Zr4SiC3 (P63/mmc) (compare: mixture) was studied in RPBE, where its electronic band gap from the Hammer–Hansen–Nørskov (RPBE) functional equals 0.00 eV.
The (001) facet of tetragonal Mn₃Co₄Al (I4/mmm) was studied in DFT-r2SCAN, where its surface energy equals 2.22 J/m^2.